r2SCAN meta-GGA gives orthorhombic RuTaB [Pmma] a states at the Fermi level of 0.53 per eV per atom.